DFT results

Crystal	Symmetry	Theory	Near-Fermi-level density of states (DOS, window half-width ≈ 0.4 eV) [states/eV per atom]
TaRe3S4Te4	Pm	optPBE-vdW	0.233